{"compound": "a Si dangling bond (backed by two Si and one Ge) near the interface of SiO2 on Si0.5Ge0.5(001) strained to Si", "system": "0.8 Å into the Si0.5Ge0.5 from interface 2, total charge 0, reaction: Si-H + H2O → Si-OH + H2", "method": "HSE06 hybrid DFT", "remark": "one path at one site in one model; not checked against measurements", "energy of the initial state relative to the neutral passivated site alone and H2O in the gas [eV]": 0.48, "energy of the transition state relative to the neutral passivated site alone and H2O in the gas [eV]": 1.73, "energy of the final state relative to the neutral passivated site alone and H2O in the gas [eV]": 0.35}
{"compound": "a Si dangling bond (backed by three Si) near the interface of HfSiO4 on Si(001)", "system": "0.6 Å into the Si from interface 1, the upper (001) face of Si against HfSiO4, total charge 0, reaction: Si-H + H2O → Si-OH + H2", "method": "HSE06 hybrid DFT", "remark": "one path at one site in one model; not checked against measurements", "energy of the initial state relative to the neutral passivated site alone and H2O in the gas [eV]": -0.71, "energy of the transition state relative to the neutral passivated site alone and H2O in the gas [eV]": 1.47, "energy of the final state relative to the neutral passivated site alone and H2O in the gas [eV]": -0.04}
{"compound": "arsenic dangling bond with two Ga back-bond neighbors near the interface between Al2O3 and As-terminated GaAs(001)", "system": "0.7 Å into the GaAs from interface 1, the upper As-terminated (001) face of GaAs against Al2O3, total charge 0, reaction: among the atoms of As-H + H2O, a step that breaks As-H and O-H and forms As-As, Al-O and H-H", "method": "r²SCAN+rVV10", "remark": "one path at one site in one model; not checked against measurements", "energy of the initial state relative to the neutral passivated site alone and H2O in the gas [eV]": -0.66, "energy of the final state relative to the neutral passivated site alone and H2O in the gas [eV]": -1.31}
{"compound": "In dangling bond (back-bonded to two P and one O) near the Al2O3/In-terminated InP(001) interface", "system": "0.4 Å into the InP from interface 2, the lower cation-terminated (001) face of InP against Al2O3, total charge 0, reaction: In-H + H2O → In-OH + H2", "method": "r2SCAN meta-GGA", "remark": "one path at one site in one model; an end point may not be fully relaxed; the path dips below its start; not checked against measurements", "energy of the initial state relative to the neutral passivated site alone and H2O in the gas [eV]": -0.55}